DFT results

Cd1 Li2 Pb1 (Fm-3m), r2SCAN lattice parameters and atomic positions | r2SCAN + SOC | average Fermi velocity: 11.4 ×10⁵ m/s
gaseous MoCpF2, name: (cyclopentadienyl)difluoromolybdenum | B2GP-PLYP-D3(BJ)//ωB97X-D3(BJ) (remark: not checked against measurements) | vertical photodetachment energy of the anion: 1.49 eV
t-platinum dibismuthide, r2SCAN lattice parameters and atomic positions | r2SCAN + SOC (remark: without dispersion, so weakly bound layers or chains may lie too far apart) | ρλ along the a axis at constant λ: 44.4 ×10⁻¹⁶ Ω m² | resistivity–mean free path product for transport along c, constant-λ approximation: 38.0 ×10⁻¹⁶ Ω m² | ρλ (constant λ, from direction-averaged σ): 42.1 ×10⁻¹⁶ Ω m²
hexagonal gallium nitride, Be atom occupying a Ga lattice site (Be(Ga)), total spin moment of 1 μB in the 0 charge state and 0 μB in the -1 charge state | r2SCAN (remark: one charge would lose its carrier to a band; this level is far from its measurements; from an extrapolated curve; such values missed their lab check) | Franck–Condon shift d_FC in charge state 0, from the geometry of charge state -1: 0.46 eV | dimensionless Huang–Rhys coupling constant S for the defect relaxing in charge state 0 from its charge -1 geometry: 16